DFT results

| Crystal | Symmetry | Functional | Modulus of elasticity in shear [GPa] | Young's modulus E [GPa] |
|---|---|---|---|---|
| Mo1 N4 Ta3 | P6̄m2, No. 187 | PBE | 205.2 | 512 |